| formula | symmetry | system | method | remark | result |
|---|---|---|---|---|---|
| OH⁻ cleavage of Si-C in Si(OH)3-CF3(aq), a cluster model of a low-κ film as made or after plasma | - | 1 M etchant, 3 more waters treated explicitly, associative channel | ωB97M-V/SMD//B3LYP-D4 | this method missed its lab check | ΔG‡(25 °C, largest rise from reactants or any earlier minimum) 50.0 kJ mol⁻¹; log10(k_Eyring/s⁻¹) per bond at 25 °C with 1 mol/L etchant 4.0; common logarithm of the per-bond second-order rate constant k_2 in L mol⁻¹ s⁻¹ (Eyring theory, 25 °C, infinite dilution) 10.0 |
| Ge at the Σ3 (111)[1-10] symmetric tilt grain boundary in fcc Rh | - | one solute atom per 0.75 nm² | RPBE | only its sign in r2SCAN was checked against measurements | free-surface minus interface segregation energy per solute atom (Rice-Wang, negative = embrittling), with the most stable site on either fracture surface -0.78 eV |
| SiI3CH3* → SiI2CH3* + I* on Si-terminated HfSi(210) (b < c < a) | - | - | optB88-vdW//rev-vdW-DF2 | the same calculation in rev-vdW-DF2 missed its lab check; an adsorbate has partly split; it probably has a faster way to split; no saddle was found on the path; the top lies below the separated reactants or products | activation energy along the proposed path, from the adsorbed reactant -0.11 eV |
| 2H-WSe2 (P63/mmc) with Br on 6.25% of the Se sites (2.0×10²¹ cm⁻³) | - | bulk layered crystal, periodic array of neutral dopants, at the undoped r2SCAN+rVV10 lattice, no spin-orbit coupling | HSE06 on r2SCAN+rVV10 geometries | this method missed its lab check | c-axis optical effective mass of the undoped host at the same electron density in the rigid-band approximation 0.566 m_0; optical effective mass normal to c of the undoped host at the same electron density in the rigid-band approximation 0.591 m_0 |
| Sc_Ir defect 2.3 Å beneath the Al/Ir-terminated (110) surface of IrAl | - | - | BEEF-vdW on rescaled rev-vdW-DF2 geometries | the same calculation in rev-vdW-DF2 missed its lab check on pure metals | formation energy of substitutional Sc on the Ir site (referenced to the elemental solids) 0.40 eV; energy of segregation from the corresponding site 4.4 Å deep to this site (negative if favorable) -0.97 eV |
| monoclinic HfO2 | P21/c | Nb on Hf's site next to interstitial F, in its lowest form at each charge | hybrid DFT (HSE06) | the supercell may bias an open shell's anisotropy; not checked against measurements | sensitivity of the defect formation energy to biaxial tensile strain in the (001) plane, charge state +1, electron chemical potential at the VBM 54 meV/%; slope of defect formation energy vs. tensile strain, uniaxial stress along [100], charge +1, Fermi level at the valence band edge 83 meV/% |
| gallium(III) nitride | - | pair made of silicon on the gallium site and iron on the gallium site, charge +1, spin 5/2, about C1 symmetry, nucleus: Ga with 4 N at 1.95 Å, 3.2 Å from the atom with the most spin | DD-PBE0 on HSE06 geometries | the isotropic part lacks core polarization | isotropic hf interaction constant a of ⁶⁹Ga 7.38 MHz; anisotropic part (A∥ − a_iso)/2 of the ⁶⁹Ga hyperfine interaction 1.10 MHz |
| In-Ga-Zn oxide (amorphous, 1:1:4 metal atomic ratio) | - | O atom (bonded to 4 Zn; 3.52 Å from the defect) at an O vacancy with one H 2.9 Å away (charge -1; as H on metal; the missing O was bonded to 4 Zn; the metals nearest to the vacant site are Zn at 1.1 Å, Zn at 1.6 Å, Zn at 2.2 Å, Zn at 3.2 Å and Zn at 3.3 Å) | DFT (r2SCAN) | such values missed their lab check; a learned potential made the glass; metals trap two of the electrons, and in HSE06 such forms are almost never as stable as charge +1; includes a lasting rearrangement of the glass | ¹⁷O C_Q 3.91 MHz; asymmetry parameter η of the electric field gradient tensor 0.65 |
| bare m-ZrO2(001) | - | etch step *Zr + *OH + HBr(g) → *Zr-Br + H2O(g) (HBr turning OH into H2O; once the site has reacted with 1 HBr), simulation box with 1.07 nm² in-plane area | r2SCAN+rVV10 | the surface is metastable, as it has a lower form | calculated electronic band gap of the thin slab prior to the step, with surface states included 3.92 eV |
| cleavage of the Ga-O bond in Ga(OH)2(H2O)-OSi(OH)3 (a model cluster for Ga silicate) by aqueous HF | - | extra explicit waters: 3, etchant: 1 M, path: new group binds to the metal first | ωB97M-V/C-PCM//B3LYP-D4 | this method missed its lab check; the metal has fewer neighbors than in many solids, so may react far more easily than its film; the metal may hold too few waters; ωB97M-V's barriers on metals are below measured ones; forms with a further bridge, which can be much lower, were left out | ΔG‡(25 °C, largest rise from reactants or any earlier minimum) 38.1 kJ mol⁻¹; log10(k_Eyring/s⁻¹) per bond at 25 °C with 1 mol/L etchant 6.1 |
| amorphous phase of Si2N2O | - | reaction Si-O + CH3OH → Si-OCH3 + H-O of one molecule with one Si-O bond, at one 1.63 Å bond selected for low transition-state and product energies, attacked Si coordinated by 3 O and 1 N, leaving O by 2 Si, Si–O–Si angle 120° | rev-vdW-DF2 on r2SCAN+rVV10 geometries | not checked against measurements; a learned potential made the glass | initial-state energy (molecule next to the bond) referenced to the free gas and the bare glass -0.51 eV |
| gallium(III) phosphide | - | pair made of a hydrogen interstitial and silicon on the gallium site, charge +1, spin 1/2, about C3v symmetry, nucleus: Ga with 4 P at 2.34 to 2.37 Å, 6.49 Å from the atom with the most spin, mean of 3 alike | PBEsol on HSE06 geometries | this charge is never the stable one | Voronoi spin population of the atom 0.015 electrons |
| aniline adsorbed on GaAs(100)-(2×2), ending in As dimers with one H each | - | adsorbed without dissociation, 0.78/nm² | r2SCAN+rVV10 | - | net charge of the adsorbed species by Bader partitioning -0.01 e; adsorption-induced vacuum level shift -0.12 eV |
| cubic Y2O3 | Ia-3 | Ge on Y's site next to N on O's site, charge +1, C1 symmetry, local vibrational mode: the 2nd highest of 4, mainly a stretch of Ge-N | DFT (r2SCAN) | its lab check passed, but had no case like this | harmonic vibrational frequency 657 cm^-1; harmonic frequency ω with nitrogen-15 substituted for the defect's nitrogen-14 atom 650 cm^-1; harmonic wavenumber after ¹⁶O → ¹⁸O isotopic substitution of one oxygen atom 3.03 Å from the defect's nitrogen 644 cm^-1 |
| (101)-oriented alpha-cristobalite SiO2 with 4.9 Q3 Si-OH surface sites per nm² | - | band of the antisymmetric Si-O stretch of OH bonded to Si (one mode per cell) at the reacting site before the step Si-O-H* + HfCl4 → Si-O-HfCl3* + HCl (earlier: SiCl4 binds at O-H and loses Cl as HCl, then H2O replaces the grafted group's Cl with OH, releasing HCl (three times)), computational cell 1.6 nm² in area | r2SCAN+rVV10 | not checked against measurements | IR intensity per cell from the dynamic dipole normal to the surface 32 km/mol |
| O vacancy in the near-interface region of amorphous HfO2 on a single WS2 layer | - | site in the amorphous HfO2 film, 4.3 Å off interface 2, CN = 4 (Hf) | HSE06+D3(BJ) | one site in one model; one charge is only metastable; this method missed its lab check | Franck–Condon level for the 0 → +1 charge change, measured up from the VBM of monolayer WS2 1.66 eV; reorganization energy in the final charge state, q = 0 → +1 0.92 eV; ΔQ (+1/0) 2.8 amu^½ Å |
| 2H-molybdenum disulphide | P63/mmc, hexagonal | pair made of tantalum on the molybdenum site and chlorine on the sulfur site, 2H polytype, at the measured lattice, charge 0, atom: Ta with 5 S at 2.42 to 2.43 Å and 1 Cl at 2.50 Å, part of the defect | PBEsol ΔSCF on r2SCAN geometries | such values missed their lab check, which had only other elements; the frozen core may make Ta's shifts 10 to 20% too large | Ta 4f core-level binding energy shift relative to substitutional Ta on the Mo site in charge state -1 0.65 eV |
| ferroelectric orthorhombic (Pca2_1) Hf0.5Zr0.5O2(111) sandwiched between short-circuited Rh(111) electrodes | - | 6 cation planes thick, ordered alloy, fcc Rh strained to fit the film, abrupt single-domain model, polarization counted from cubic fluorite, polarized from bottom to top, with one O vacancy just under cation plane 6 from the bottom (by its place in the cubic fluorite), on a site that is fourfold in the bulk, one per 45 Å², neutral cell | LDA on r2SCAN+rVV10 geometries | not checked against measurements; includes a slide or shear of the stack | uncorrected energy cost of creating a vacancy, taking O2 at 0 K as the reference state 5.55 eV |
| HfZrO4 | Pc | Sr on Hf's site next to W on Hf's site, polar orthorhombic phase, Hf and Zr in alternate (001) planes, charge -2, spin 1, about C1 symmetry, nucleus: Zr with 7 O at 2.04 to 2.25 Å, 3.43 Å from the atom with the most spin | PBEsol on HSE06 geometries | hardly checked against measurements for such a metal; the isotropic part lacks core polarization | anisotropic component (A∥ − A_iso)/2 of the ⁹¹Zr hyperfine tensor 0.27 MHz |
| Ga-Zn-O in the amorphous phase (Ga:Zn at. ratio 5:1) | - | O atom (bonded to 3 Ga at 1.84 to 1.89 Å), quenched sample no. 4, free of defects | HSE06 on r2SCAN geometries | such values missed their lab check; a learned potential made the glass | ¹⁷O C_Q 5.68 MHz |
| cubic gallium antimonide | F-43m, cubic | recoiling Ga atom, PKA coordinated by 4 Sb, 144-atom supercell, 0 K, recoil about 3° off [110] and 38° from the direction to a bonded neighbor, impact parameter 0.2 Å with the Ga atom 4.3 Å ahead, single trajectory, PKA energy 8.29 eV | r2SCAN molecular dynamics | - | number of surviving Ga vacancies 1; number of surviving Sb vacancies 0.00; final count of defect atoms (interstitials + shifted atoms + antisites) 1; like-atom replacement count 0.00; distance between the initial and final positions of the primary knock-on atom (PKA) 5.2 Å |
| a 2-atom Zn cluster on Ta(110) | - | lowest form found, unreacted with the surface | RPBE | the same calculation in r2SCAN+rVV10 missed its lab check | per-atom dissociation energy of the supported cluster into isolated adatoms -0.01 eV; single-atom removal energy, referenced to an isolated adatom on the surface -0.03 eV; energy per atom relative to the bulk metal -0.43 eV; binding energy per atom relative to free atoms (positive = bound) 1.17 eV |
| Ga2O3 (amorphous) | - | O atom (neighbours Ga at 1.91 Å (which has 4 O), Ga at 1.93 Å (5 O), Ga at 2.24 Å (5 O), Ga at 2.27 Å (5 O); 1.55 Å from the defect) at an O vacancy (charge +2; the missing O was bonded to 3 Ga; nearest metals Ga at 1.7 Å, Ga at 2.0 Å, Ga at 2.8 Å, Ga at 3.3 Å and Ga at 3.3 Å) | HSE06 on r2SCAN geometries | such values missed their lab check; a learned potential made the glass; includes a lasting rearrangement of the glass | ¹⁷O C_Q 3.78 MHz; asymmetry parameter η of the electric field gradient tensor 0.53 |
| tin cluster containing 5 atoms, supported on iridium(111) | - | most stable horizontal arrangement | r2SCAN+rVV10 | - | d_min(Sn-Sn) in the cluster 3.20 Å; d_min to surface Ir 2.64 Å; Bader net charge on the supported cluster (positive = electron-deficient) 2.76 e; net spin magnetization of the cluster by Hirshfeld partitioning 0.0 μB; metal–support adhesion energy of the whole cluster, with the free cluster held in its adsorbed shape (positive if bound) 17.52 eV |
| TS2 structure on the Sc–N cleavage pathway of ScF2(H2O)-NHSc(OH)2(H2O) (a molecular model of ScN) reacting with H3PO4 in water | - | 3 further explicit waters, etchant at 1 mol/L, a path on which the metal first binds the new group; at this point: Sc-N breaks and H transfer | B3LYP-D4/C-PCM | - | scandium–nitrogen separation along the bond to the leaving group 2.883 Å; unsigned wavenumber of the imaginary mode 225 cm^-1 |
| silicon nitride wet-etch step in which water, aided by HF, cleaves the Si-N bond of the model cluster Si(NHSiH3)3-NH2 in aqueous solution | - | 1 M etchant, 3 more waters treated explicitly, associative channel | r2SCAN-D4/SMD//B3LYP-D4 | this method missed its lab check; the change with temperature is unreliable; another of the molecules may react from a side branch more easily; ωB97M-V's Si-N barriers are far below those from measured etch rates | log10(k_Eyring/s⁻¹) per bond at 80 °C with 1 mol/L etchant 5.6 |
| Ti-O bond scission of TiF3-OSi(OH)3 by water in aqueous solution, as a cluster model of Ti silicate | - | hydrolysis pathway, in pure water, 3 extra water molecules treated explicitly | r2SCAN-D4/SMD//B3LYP-D4 | this method missed its lab check; includes the metal's uptake of water; the metal may hold too few waters; forms with a further bridge, which can be much lower, were left out | ΔG_RC relative to isolated reactants (T = 25 °C) -50.9 kJ mol⁻¹; Gibbs energy ΔG of the post-reactive complex relative to the reactants at infinite separation (25 °C) -29.5 kJ mol⁻¹ |
| Sb impurity at the Mo(110)/bcc-Ta(110) coincidence-site-lattice interface | - | one solute atom per 0.63 nm², with Ta strained 1.1% and 1.1% to fit a 9:8 surface-cell match at 19.5° rotation | DFT-PBEsol | the same calculation in r2SCAN missed its lab check; an idealized interface, with no sites tried inside the Ta; an atom of the conductor has entered the other material | Rice-Wang strengthening energy per solute atom (positive = strengthening, negative = embrittling), solute remaining on the Mo surface -3.49 eV |
| Ti at the coincidence interface of Cu(111) with two sheets of graphene | - | one solute atom per 0.66 nm², matched at 12:13 surface cells, rotated by 16.1°, graphene strained by -1.5% and -1.5% | rev-vdW-DF2 | not checked against measurements; an idealized interface, with no sites tried inside the graphene | E_seg,min (from a bulk Cu substitutional site, negative if bound) 0.04 eV |
| cassiterite (stannic oxide) | - | gallium on the tin site, spin state with total moment 1 μB for defect charge 0 and 0 μB for defect charge -1 | hybrid DFT (HSE06) | the carrier changes its orbital on the way; from an extrapolated curve; such barriers missed their lab check, and real ones can be far lower | ΔE_b for e⁻ capture (Marcus), initial charge state 0 0.21 eV; classical barrier for hole capture at charge state -1 (configuration-coordinate diagram) 0.04 eV; hole capture barrier from Marcus theory (initial charge state -1) 0.05 eV |
| bare hexagonal La2O3(0001) | - | 1.20 nm² cell | HSE06//r2SCAN+rVV10 | - | valence band edge of the top half of the slab, referenced to the vacuum level -6.39 eV; E_CBM − E_vac for the slab's top half -1.05 eV |
| the reaction Mo(acac)3* → Mo(CH3C(O)CC(CH3)O)(acac)2* + H* on Mo(110) precovered with 14.3 Zn per nm² | - | 1.75 nm² cell, acac: acetylacetonate | harmonic transition-state theory on RPBE//rev-vdW-DF2 | may be too fast, as any rise to the separated fragments isn't counted | log₁₀ of the surface reaction probability per collision from the gas phase at 300 °C -41.0 |